DFT results

* Yb-Ga compound YbGa5 (I4/mmm): r²SCAN intraband plasma frequency 4.53 eV, √⟨v_F²⟩ 6.97 ×10⁵ m/s, electrical resistivity times electron MFP 18.1 ×10⁻¹⁶ Ω m², smallest intraband plasma frequency 2.51 eV, maximum plasma energy ħω_p 5.25 eV, ρλ product along the best axis 14.0 ×10⁻¹⁶ Ω m²
* Sc-Fe-Ir compound Sc4FeIr (C2/c): r²SCAN average Bader volume of Sc 13.5 Å3, average Bader volume of Fe 26.1 Å3, average Bader volume of Ir 39.6 Å3
* BaCuPdF6 (C2): r²SCAN volume 16.4 Å^3/atom
* Ag2Ga (P-62m): r²SCAN 4d-projected electron count per Ag site in the occupied bands 9.8, Ag 4d-band center vs. EF (occupied states) -5.37 eV, 4s-projected electron count per Ga site in the occupied bands 1.4, Ga 4s-band center vs. EF (occupied states) -6.66 eV, 4p-projected electron count per Ga site in the occupied bands 2.5, Ga 4p-band center vs. EF (occupied states) -3.70 eV
* Yb-Re compound YbRe2 (P63/mmc): r²SCAN elastic stiffness constant C11 311 GPa, elastic stiffness constant C12 166 GPa, elastic stiffness constant C13 153 GPa, elastic stiffness constant C33 311 GPa, elastic stiffness constant C44 45.9 GPa
* Mo-Ni-Ir compound Mo5NiIr4 (P4/mmm): r²SCAN first-neighbor distance r(Mo–Ni) 2.65 Å, shortest Ir–Ir distance 2.73 Å, shortest Mo–Mo distance 2.73 Å
* Fe2Sb (P4/nmm): r²SCAN N(EF) with SOC 0.40 per eV per atom
* LaRhPdSnSb (P4/nmm): r²SCAN volume 22.1 Å^3/atom
* Y-Au-In compound YAu2In4 (P21/m): r²SCAN density of states at the Fermi level 0.28 per eV per atom
* CsLa2CuTeSe3 (Cmcm): r2SCAN+rVV10 first-neighbor distance r(Cu–Se) 2.47 Å, first-neighbor distance r(La–Se) 2.90 Å, first-neighbor distance r(La–Te) 3.26 Å, first-neighbor distance r(Cs–Se) 3.60 Å
* Ce-Ru-In compound CeRuIn2 (Cmcm): r²SCAN formation energy -0.58 eV/atom
* Hf-Ru-Ir compound Hf5Ru4Ir (P4/mmm): r²SCAN wavelength of the reflectance dip 470 nm, reflectance at the dip minimum 44 %
* AgCuVO4 (silver copper vanadium oxide) (Pnma): r2SCAN+U 4d-projected electron count per Ag site in the occupied bands 9.9, band center ε_4d − E_VBM of occupied Ag states -1.59 eV, 3d-projected electron count per Cu site in the occupied bands 9.2, band center ε_3d − E_VBM of occupied Cu states -3.88 eV, 3d-projected electron count per V site in the occupied bands 3.0, band center ε_3d − E_VBM of occupied V states -3.98 eV
* C5H16Cl2MgO9P2 (P-1): r2SCAN+rVV10 shifted to the HSE06 gap long-wavelength limit of the optical refractive index n∞ 1.58, ion-clamped dielectric constant 2.50, refractive index n (λ = 589 nm) 1.59, long-wavelength refractive-index anisotropy 0.072, birefringence at 589 nm 0.075, Abbe's number 64
* In2Se (indium selenide) (P63/mmc): r2SCAN+rVV10 reflectivity for light of wavelength 450 nm 59 %, reflectivity for light of wavelength 550 nm 56 %, reflectivity for light of wavelength 633 nm 56 %, reflectivity for light of wavelength 650 nm 57 %
* Zn2MnBr6 (zinc manganese bromide) (Ibam): r2SCAN + SOC magnetocrystalline anisotropy energy per unit volume 0.092 MJ/m³, magnetocrystalline anisotropy energy 0.16 meV per magnetic atom
* Y-Nb-Al compound YNbAl4 (F-43m): r²SCAN shortest Al–Al distance 2.65 Å, first-neighbor distance r(Nb–Al) 3.12 Å, first-neighbor distance r(Y–Al) 3.13 Å
* Ir-Cr-Ga compound Ir2CrGa (I4/mmm): r²SCAN Ir 5d partial density of states at the Fermi level per eV per Ir atom 0.27, Cr 3d partial density of states at the Fermi level per eV per Cr atom 0.39, Ga 4s partial density of states at the Fermi level per eV per Ga atom 0.015, Ga 4p partial density of states at the Fermi level per eV per Ga atom 0.12
* Ca8Pd2Au (Cm): r²SCAN volume 31.5 Å^3/atom
* MgPd5Ag2 (I4/mmm): r²SCAN imaginary dielectric function ε2 (interband only) at 3 eV 10, imaginary dielectric function ε2 (interband only) at 5 eV 4.5
* Pd-Pt-In compound Pd5Pt5In2 (C2/m): r²SCAN 4d-projected electron count per Pd site in the occupied bands 9.3, Pd 4d-band center vs. EF (occupied states) -2.71 eV, 5d-projected electron count per Pt site in the occupied bands 9.0, Pt 5d-band center vs. EF (occupied states) -2.96 eV, 5s-projected electron count per In site in the occupied bands 1.1, In 5s-band center vs. EF (occupied states) -6.69 eV
* BaSrPt (C2/m): r2SCAN+rVV10 (remark: metallic, and in good metals electrons carry most of the heat) B/G ratio 2.46, longitudinal wave velocity 2.24 km/s, transverse speed of sound 1.15 km/s, mean sound speed 1.29 km/s, Debye temperature θD 111 K, glass limit of κ_lat 0.21 W/m·K
* Y-Mg-Ag compound Y6MgAg5 (Immm): r²SCAN ρ × λ (worst axis) 19.2 ×10⁻¹⁶ Ω m²
* SrCaZnSi3 (strontium calcium zinc silicide) (Fmmm): r²SCAN ε1 at 633 nm 4.8, imaginary part of the dielectric function at 633 nm 5.2